Calculated properties

r2SCAN+U run on Ca3Fe2O6 [I4/mmm] finished: magnetic moment per atom = 0.00 μB per atom
r2SCAN meta-GGA run on Mg4Co7As6 [Im-3m] finished: magnetic moment per atom = 0.02 μB per atom
r2SCAN meta-GGA run on MnTa4Se8 [P63/mmc] finished: magnetic moment per atom = 0.00 μB per atom
r2SCAN meta-GGA run on Na4BaCu3F12 [Im-3] finished: magnetic moment per atom = 0.15 μB per atom
r2SCAN meta-GGA run on NbVMn2 [Fm-3m] finished: magnetic moment per atom = 0.28 μB per atom
r2SCAN+U run on Fe2Mo2O7(SeO3)2·H2O [C2/c] finished: magnetic moment per atom = 0.00 μB per atom
r2SCAN+U run on CuMg14FeO16 [Pmmm] finished: magnetic moment per atom = 0.11 μB per atom
r2SCAN meta-GGA run on Np2ONS [P3m1] finished: magnetic moment per atom = 1.40 μB per atom